DFT results

With ωB97M-V//ωB97X-D3(BJ), we obtain for the gas-phase oxygen transfer Ir(C2H4)(acac) + N2O → IrO(C2H4)(acac) + N2 (acac: acetylacetonate) (remark: this method missed its lab check on transition metals' reaction enthalpies; strong spin-orbit coupling is left out) a ΔrH(298 K) of -272.0 kJ mol⁻¹, a reaction Gibbs energy ΔrG at 100 °C and 1 bar of -272.2 kJ mol⁻¹, a reaction Gibbs energy ΔrG at 200 °C and 1 bar of -272.5 kJ mol⁻¹, a reaction Gibbs energy ΔrG at 300 °C and 1 bar of -273.1 kJ mol⁻¹ and a reaction Gibbs energy ΔrG at 400 °C and 1 bar of -273.7 kJ mol⁻¹.

With PW6B95-D3(BJ)//ωB97X-D3(BJ), we obtain for the gas-phase silylation SiH2I2 + SiHCl3 → SiH2ISiCl3 + HI (remark: not checked against measurements) a ΔrH(298 K) of 71.7 kJ mol⁻¹.